* N-(trimethylgermyl)dimethylamine at a process temperature of 100 °C: PySCF (B3LYP, small basis) saddle energy on oxide 0.31 eV, reaction energy on oxide -0.62 eV, log10 of the selectivity for oxide 12.8
* LiAlSnO$_{4}$ (space group Imma), (001) facet, alt. termination: DFT-r2SCAN surface energy 1.42 J/m²
* Au$_{3}$O (space group P6$_{3}$/m): DFT-r2SCAN net moment 0.00 μB per atom
* CsPt$_{2}$Ge$_{2}$ (space group Fmmm): DFT-PBE volume 27.3 Å³ per atom
* GaAs with 10^18.24 zinc dopant atoms per cubic centimetre, synthesized at 420 °C with the anion share set to 0.53: our DFT code (r2SCAN) (remark: an upper limit) log10 of the compensating charge per cm³ 12
* CaY$_{2}$SnC (space group P4/mmm), (001) facet: DFT-r2SCAN adsorption energy of N by the try's functional -2.54 eV
* Ga$_{11}$As$_{9}$Te$_{2}$ (space group P3m1), H at an interstitial site (H$_{i}$): DFT-r2SCAN binding energy of one added H atom 0.08 eV, volume that one added H atom takes up 39.6 Å³, change of the cell's net moment with one H atom added 0.00 μB
* SmPdAu$_{3}$ (space group Cm): DFT-r2SCAN volume 19.2 Å³ per atom